DFT results

* LiPt2Sn intermetallic [P63/mmc], Zn at the Li position, 1 in every 8 substituted: DFT-PBE substitution energy E_sub 0.52 eV
* BaCaF2Cl2 [Imma]: DFT-PBE density 3.682 g/cm³, average nearest-neighbor distance 2.661 Å, a-axis length 5.906 Å, b-axis lattice constant 6.026 Å, c 14.51 Å, mean Ca–neighbor distance (4 nearest neighbors) 2.329 Å
* TiSiO4 [C2], Nb substituting for Ti, 1 in 6: DFT-PBEsol a-axis length 5.662 Å, b-axis lattice constant 9.634 Å, c 9.065 Å, average distance from the dopant site to its 4 nearest neighbors 1.878 Å, change in average atomic volume 0.492 %
* GeTe [P63/mmc], (10-10) facet, slab thickness = 7.4 Å: DFT-PBE electron affinity (EA) 4.05 eV [measured: GeTe (R3m): electron affinity = 4.2 eV (2e+20 carriers per cm³, from Al-Al2O3-GeTe junction, tunnelling)]